First-principles data

1. half-Heusler TiIrAs: MS0 hole effective mass (harmonic mean over directions) 0.375 m_0
2. C5P4 (No. 161): PBEsol+D3(BJ) hole effective mass (harmonic mean over directions) 1.401 m_0
3. Sc2O2Se (No. 164): DFT-LDA hole effective mass (harmonic mean over directions) 0.468 m_0
4. InAl3AsSb3 (No. 160): r²SCAN hole effective mass (harmonic mean over directions) 0.169 m_0
5. Ca4PBr5 (C2/m): DFT-LDA (remark: doubtful) hole effective mass (harmonic mean over directions) 0.718 m_0
6. barium yttrium tantalate (No. 12): GGA-PBEsol (remark: doubtful) hole effective mass (harmonic mean over directions) 6.137 m_0
7. Be2Si2P3Sb (No. 5): GGA-PBEsol hole effective mass (harmonic mean over directions) 0.291 m_0, modulus of rigidity (Hill average) 61.22 GPa, E_VRH 148.7 GPa, ν_H 0.214, speed of sound (longitudinal, polycrystalline) 7.134 km s⁻¹
8. CsKSe (F-43m): r²SCAN (remark: doubtful) hole effective mass (harmonic mean over directions) 2.382 m_0